DFT results

Task: estimate the r²SCAN result for Si on the Al site at the (112)[11̄0] symmetric tilt grain boundary of θ-CuAl₂ (1.21 solute atoms per nm²) (remark: not checked against measurements; may include another fault beside the boundary; a lower structure may exist).
Answer: E_seg at the most stable site vs. the same site type in bulk CuAl₂ (negative if bound) -0.07 eV